DFT results

r²SCAN+rVV10 gives a gain peak (mostly the O-H stretch of weakly hydrogen-bonded OH bonded to Si; the lower in wavenumber of 2 such) in the infrared difference spectrum (after less before, reacting groups only, field normal to the surface, 20 cm-1 line width) of the step O-H* + BCl3 → O-BCl2* + HCl on SiO2(101) (α-cristobalite, 4.9 single silanols/nm²) (in-plane cell area of 1.6 nm²) (remark: not checked against measurements; the product may have lower forms) an IR intensity gained per cell (single-line equivalent at equal height) of 93 km/mol.
r²SCAN+rVV10 predicts that a gain peak (mostly the bend of CH bonded to two C and two Mo) in the infrared difference spectrum (after less before, reacting groups only, field normal to the surface, 20 cm-1 line width) of the step C5H5* → C5H4* + H* (earlier: Cp is adsorbed alone) on Mo(110) (clean) (in-plane cell area of 1.1 nm²) (remark: not checked against measurements; the product may have lower forms) has an IR intensity gained per cell (single-line equivalent at equal height) of 1.4 km/mol.